First-principles data

monoclinic Sc2At2Cl in #12
functional: r2SCAN+rVV10
Bader volume averaged over Sc sites: 17.1 Å^3
Bader volume averaged over At sites: 50.0 Å^3
Bader volume averaged over Cl sites: 29.7 Å^3

rhombohedral ScLa4 in #166
functional: r2SCAN
Bader volume averaged over La sites: 36.5 Å^3
Bader volume averaged over Sc sites: 30.4 Å^3

tetragonal Nd4Si2O7S3 in #141
functional: r2SCAN
Bader volume averaged over Nd sites: 17.0 Å^3
Bader volume averaged over Si sites: 2.8 Å^3
Bader volume averaged over O sites: 13.8 Å^3
Bader volume averaged over S sites: 27.9 Å^3

monoclinic Pt8Co2Fe in #12
functional: r2SCAN
Bader volume averaged over Fe sites: 9.5 Å^3
Bader volume averaged over Co sites: 9.9 Å^3
Bader volume averaged over Pt sites: 16.2 Å^3

cubic N2H20B12 in #202
functional: r2SCAN+rVV10
Bader volume averaged over N sites: 16.0 Å^3
Bader volume averaged over H sites: 7.8 Å^3
Bader volume averaged over B sites: 6.6 Å^3

Hf3Ti2Ga3 in P63/mcm
functional: r2SCAN
Bader volume averaged over Hf sites: 17.6 Å^3
Bader volume averaged over Ti sites: 11.9 Å^3
Bader volume averaged over Ga sites: 22.8 Å^3

tetragonal Al3Fe in #136
functional: r2SCAN
Bader volume averaged over Fe sites: 33.7 Å^3
Bader volume averaged over Al sites: 9.1 Å^3

tetragonal AuRb2HCl6 in #139
functional: r2SCAN+rVV10
Bader volume averaged over Rb sites: 29.0 Å^3
Bader volume averaged over Au sites: 18.3 Å^3
Bader volume averaged over H sites: 2.4 Å^3
Bader volume averaged over Cl sites: 30.0 Å^3

YIrGa4Al in P4/mmm
functional: r2SCAN
Bader volume averaged over Y sites: 15.0 Å^3
Bader volume averaged over Ir sites: 22.7 Å^3
Bader volume averaged over Ga sites: 17.6 Å^3
Bader volume averaged over Al sites: 18.8 Å^3

tetragonal CdTi2 in #139
functional: r2SCAN
Bader volume averaged over Ti sites: 15.0 Å^3
Bader volume averaged over Cd sites: 23.3 Å^3

monoclinic PtRh3 in #12
functional: r2SCAN
Bader volume averaged over Rh sites: 13.6 Å^3
Bader volume averaged over Pt sites: 15.5 Å^3

rhombohedral OsCd3Na3O8 in #166
functional: r2SCAN
Bader volume averaged over Na sites: 8.2 Å^3
Bader volume averaged over Cd sites: 15.7 Å^3
Bader volume averaged over Os sites: 9.4 Å^3
Bader volume averaged over O sites: 14.9 Å^3

monoclinic CrRbGeSe3 in #11
functional: r2SCAN+rVV10
Bader volume averaged over Rb sites: 27.8 Å^3
Bader volume averaged over Cr sites: 10.8 Å^3
Bader volume averaged over Ge sites: 18.2 Å^3
Bader volume averaged over Se sites: 32.2 Å^3

monoclinic Pt5PdB3 in #12
functional: r2SCAN
Bader volume averaged over Pd sites: 15.3 Å^3
Bader volume averaged over Pt sites: 17.5 Å^3
Bader volume averaged over B sites: 5.6 Å^3

triclinic Mo4Nd2O15 in #2
functional: r2SCAN
Bader volume averaged over Nd sites: 16.6 Å^3
Bader volume averaged over Mo sites: 10.4 Å^3
Bader volume averaged over O sites: 16.3 Å^3

tetragonal InPt9Sc2 in #123
functional: r2SCAN
Bader volume averaged over Sc sites: 9.1 Å^3
Bader volume averaged over Pt sites: 17.7 Å^3
Bader volume averaged over In sites: 12.9 Å^3

monoclinic ZnSr4N in #12
functional: r2SCAN+rVV10
Bader volume averaged over Sr sites: 35.5 Å^3
Bader volume averaged over Zn sites: 45.5 Å^3
Bader volume averaged over N sites: 23.7 Å^3

Mg2Ir3Sn in P-3m1
functional: r2SCAN
Bader volume averaged over Mg sites: 4.8 Å^3
Bader volume averaged over Ir sites: 22.8 Å^3
Bader volume averaged over Sn sites: 14.0 Å^3

tetragonal Pt2SrGeSi in #129
functional: r2SCAN
Bader volume averaged over Sr sites: 17.2 Å^3
Bader volume averaged over Pt sites: 24.2 Å^3
Bader volume averaged over Ge sites: 16.6 Å^3
Bader volume averaged over Si sites: 12.9 Å^3

monoclinic PdP3O9 in #9
functional: r2SCAN
Bader volume averaged over Pd sites: 12.3 Å^3
Bader volume averaged over P sites: 2.9 Å^3
Bader volume averaged over O sites: 15.4 Å^3

monoclinic RhO5S in #15
functional: r2SCAN
Bader volume averaged over Rh sites: 11.1 Å^3
Bader volume averaged over S sites: 3.5 Å^3
Bader volume averaged over O sites: 13.0 Å^3

rhombohedral InPtRh2Sc4 in #166
functional: r2SCAN
Bader volume averaged over Sc sites: 10.7 Å^3
Bader volume averaged over Rh sites: 25.5 Å^3
Bader volume averaged over Pt sites: 26.9 Å^3
Bader volume averaged over In sites: 25.2 Å^3

CuAgAuZn3 in P21/m
functional: r2SCAN
Bader volume averaged over Cu sites: 13.6 Å^3
Bader volume averaged over Ag sites: 16.1 Å^3
Bader volume averaged over Au sites: 19.0 Å^3
Bader volume averaged over Zn sites: 13.6 Å^3

MAB phase AlMo2B2 in #65
functional: r2SCAN
Bader volume averaged over Mo sites: 15.4 Å^3
Bader volume averaged over Al sites: 6.8 Å^3
Bader volume averaged over B sites: 8.9 Å^3